Computed values

Formula  System  Method  Remark  Energy of the heaped or upright form less the flat-lying form [eV]
a 3-atom Co cluster on α-cristobalite SiO2(101) with 4.9 F per nm²  unreacted with the surface  DFT-PBEsol  the same calculation in r2SCAN+rVV10 missed its lab check; rests on an intact structure that is metastable against reacting with the surface; the flat form isn't level  0.06
Al6/MoS₂ monolayer, freestanding, with 1 in 16 top S atoms vacant  without surface reaction  rev-vdW-DF2  the same calculation in r2SCAN+rVV10 missed its lab check; the flat form isn't level  -0.01
adsorbed rhenium cluster of 4 atoms on single-layer WSe₂  without surface reaction  rev-vdW-DF2  the same calculation in r2SCAN+rVV10 missed its lab check  -0.58
6-atom Ir cluster on the bare α-Al₂O₃(0001) surface  without surface reaction  HSE06+D3(BJ)//r2SCAN+rVV10  the same calculation in r2SCAN+rVV10 missed its lab check; the program warned about an electronic state; the flat form isn't level  0.03
cluster of 4 Ru atoms on pristine, unpassivated wurtzite ZnO(101̄0)  without surface reaction  rev-vdW-DF2  the same calculation in r2SCAN+rVV10 missed its lab check; its magnetic state differs between methods  0.49
5-atom W cluster on TiN(111), with a full layer of O in the places of the next N, and H on one O in three  without surface reaction  r2SCAN+rVV10  this method missed its lab check; rests on an intact structure that is metastable against reacting with the surface; an idealized termination; the flat form isn't level  -1.46
Ag_3 on clean Si(100)-p(2×2) with buckled dimers  without surface reaction  r2SCAN+rVV10  this method missed its lab check; may include a change of the surface itself; the heaped form may be barely stable, or a saddle  1.67
Ta6 cluster on Cu(100)  without surface reaction  r2SCAN+rVV10  this method missed its lab check; a larger cell may hold a lower, longer shape; rests on an intact structure that is metastable against reacting with the surface  0.11
a 6-atom Pt cluster on Ru(0001), with a quarter layer of O in hcp hollows (2×2)  unreacted with the surface  RPBE  the same calculation in r2SCAN+rVV10 missed its lab check; a larger cell may hold a lower, longer shape; rests on an intact structure that is metastable against reacting with the surface  0.13
adsorbed titanium cluster of 4 atoms on clean distorted cubic TaN(100)  without surface reaction  r2SCAN+rVV10  this method missed its lab check; rests on an intact structure that is metastable against reacting with the surface; the slab's magnetism may be an artefact; a soft, vacancy-free slab, unlike the real crystal  2.66
a 5-atom Co cluster on bare TaC(100)  unreacted with the surface  r2SCAN+rVV10  this method missed its lab check; a larger cell may hold a lower, longer shape  -0.22
GaN(101̄0)-supported Mn_4 cluster (bare support)  without surface reaction  r2SCAN+rVV10  this method missed its lab check; a much lower form may have been missed; the flat form isn't level  1.07
MgO(100)-supported Ti_6 cluster (bare support)  without surface reaction  rev-vdW-DF2  the same calculation in r2SCAN+rVV10 missed its lab check  -1.19
Pt4 cluster on Mo(110)  without surface reaction  RPBE  the same calculation in r2SCAN+rVV10 missed its lab check  1.95
a 4-atom Al cluster on Ag(111)  unreacted with the surface  DFT-PBEsol  the same calculation in r2SCAN+rVV10 missed its lab check  0.61